r²SCAN+rVV10 run on Bi₂In₂Se₅ in P3̄m1, No. 164 finished: Bi 6s partial density of states at the Fermi level per eV per Bi atom = 0.003, Bi 6p partial density of states at the Fermi level per eV per Bi atom = 0.11, In 5s partial density of states at the Fermi level per eV per In atom = 0.24, In 5p partial density of states at the Fermi level per eV per In atom = 0.048, Se 4p partial density of states at the Fermi level per eV per Se atom = 0.11
r²SCAN+rVV10 run on As₂GaK₂Na in Ibam, No. 72 finished: EFG V_zz (As) = -14.4 ×10²¹ V/m², (V_xx − V_yy)/V_zz at the As site = 0.18, As NQCC (absolute value) = 108 MHz, highest As NQR frequency = 54.5 MHz
r²SCAN run on Ga₄Ni₃Rh in R3, No. 146 finished: avg. Bader vol. (Ni) = 12.4 Å^3, avg. Bader vol. (Rh) = 16.6 Å^3, avg. Bader vol. (Ga) = 12.1 Å^3
r²SCAN run on PtRh₅Se₈ in F4̄3m, No. 216 finished: avg. Bader vol. (Pt) = 24.4 Å^3, avg. Bader vol. (Rh) = 16.5 Å^3, avg. Bader vol. (Se) = 21.2 Å^3
r²SCAN run on FeCo5 in Cmmm finished: bulk modulus B_0 = 204 GPa
r²SCAN run on ordered RuGa₀.₅Al₀.₅ in P4/mmm, No. 123 finished: unscreened Drude ħω_p = 7.28 eV, lowest principal unscreened plasma frequency = 7.15 eV, position of the lowest plasmon resonance = 2.08 eV, width Δ(ħω) of the transparency band above the plasmon = 0.00 eV, Q_LSP (−ε′/ε″) at 633 nm = 0.70, total solar absorptance of an opaque surface = 33 %
r²SCAN shifted to the HSE06 gap run on CsO₆SbW in Ima2, No. 46 finished: static refractive index n(0) = 1.99, optical permittivity ε_opt = 3.96, refractive index n (λ = 589 nm) = 2.04, long-wavelength refractive-index anisotropy = 0.036, birefringence at a wavelength of 589 nm = 0.046, Abbe no. = 25
r²SCAN run on LaMgPd4 in F-43m finished: ħω_p = 3.87 eV, root-mean-square Fermi velocity = 4.88 ×10⁵ m/s, λ × ρ_0 = 16.6 ×10⁻¹⁶ Ω m²